Within rev-vdW-DF2//r2SCAN+rVV10, the etch step *PtF + *F → PtF2(g) (the Pt is an adatom, and takes F from the terrace) on Pt(111) with 3.7 F per nm² on its terrace (1.07 nm² cell) (remark: not checked against measurements; its electronic state is in doubt; the product is barely a minimum) is found to have a reaction energy (to the adsorbed products, before desorption) of 0.22 eV.
Within HSE06-D3(BJ)//r2SCAN+rVV10, the reaction Pb(CH3)* + F* → Pb vacancy + PbF(CH3)(g) at a top Pb atom (originally bonded to 7 F) on beta-PbF2 (111) (cell area 1.35 nm²) (remark: not checked against measurements; the vacancy's form may be peculiar to r2SCAN+rVV10) is found to have a desorption energy of the etch product of 2.04 eV.